Calculated properties

When the reaction Ti(N(CH3)2)4* → Ti(N(CH3)2)3* + N(CH3)2* on Si-terminated C54-TiSi2(111) precovered with 17.6 Ti per nm² (1.82 nm² cell) is calculated with harmonic transition-state theory on r2SCAN+rVV10//rev-vdW-DF2 (remark: the same calculation in rev-vdW-DF2 missed its lab check on clean surfaces' barriers; the barrier may be too high, as the path starts above the reactants' lowest state; the program warned about an electronic state; may be too fast, as any rise to the separated fragments isn't counted), the log10 of the reaction probability per gas-surface collision at 300 °C is 0.0. We ran RPBE on r2SCAN geometries on the anion-plane coherent twin interface on (111) in tantalum monocarbide in Fm-3m (remark: not checked against measurements) and found that its fault energy per unit area is 466 mJ/m². We ran PBE0-D4//rev-vdW-DF2 on Mo₂Cl₁₀(s) → Mo₂Cl₁₀(g) (crystalline molecular solid, C2/m symmetry, primitive-cell Z = 3) (remark: the same calculation in rev-vdW-DF2 missed its lab check on differences between like compounds; the crystal's electronic state is unsure) and found that its electronic sublimation energy (no vibrational corrections) is 118.6 kJ/mol, its enthalpy change on sublimation at 298 K is 113.8 kJ/mol and its D4 term of the sublimation energy excluding zero-point and thermal effects is 147.8 kJ/mol. When the etch step (*O)SiF3 + H2S(g) → *OH + SiF3(SH)(g) (H2S breaking the last Si-O back bond; once the site has reacted with 2 HF) on a-SiO₂ (4.1 OH/nm²) (at the Si atom initially coordinated to three F at 1.56, 1.57 and 1.57 Å and one O at 1.60 Å, breaking the 1.60 Å bond, 1.45 nm² supercell) is calculated with HSE06-D3(BJ)//r2SCAN+rVV10 (remark: not checked against measurements; a better way to the gas may need less; one patch of a glass that a learned potential made; one site of one small amorphous model; the surface is metastable, as it has a lower form), the E_des of the gaseous product is 0.52 eV. When a Ga atom (bonded to 4 O; 3.67 Å from the defect) (the higher in coupling of 2 such) at an O vacancy holding one H (charge +1; as H on metal; the missing O was bonded to 2 In, 1 Ga and 1 Zn; nearest metals Ga at 2.0 Å, In at 2.0 Å, In at 2.5 Å, Zn at 2.8 Å and Zn at 3.5 Å) in amorphous InGaZnO4 of low density (4.75 g/cm³) is calculated with LAK on r2SCAN geometries (remark: such values missed their lab check; a learned potential made the glass), the ⁷¹Ga quadrupolar coupling constant C_Q is 21.0 MHz. We ran RPBE on interstitial O at the Σ5 (310)[001] symmetric tilt grain boundary in θ-CuAl2 (one solute atom per 0.91 nm²) (remark: not checked against measurements) and found that its Δ(2γ_int) per solute atom in the Rice-Wang model, solute in the as-cleaved position (negative = embrittling) is 0.00 eV. We ran LAK on r2SCAN geometries on an O atom (bonded to 1 In, 2 Ga and 1 Zn; to 1 In, 1 Ga and 1 Zn without the defect; 2.45 Å from the defect) at interstitial H (charge -1; as H on metal; nearest metals Zn at 1.8 Å, In at 1.9 Å, Ga at 2.7 Å, In at 3.2 Å and Ga at 3.2 Å) in amorphous In-Ga-Zn oxide (In:Ga:Zn = 1:3:2) (remark: such values missed their lab check; a learned potential made the glass; usually not the lowest form at this charge) and found that its ¹⁷O quadrupole coupling constant (C_Q) is -1.58 MHz. We ran rev-vdW-DF2 on the reaction TaCp(CO)3* → Ta(CO)3* + (Cp)* on Si-terminated TaSi2(10-12) (remark: this method missed its lab check; the surface itself rearranges; the barrier may be far too high, as the path may not begin at the reactant's lowest pose; no saddle was found on the path) and found that its Ea along the proposed path (from the adsorbed reactant) is 1.61 eV.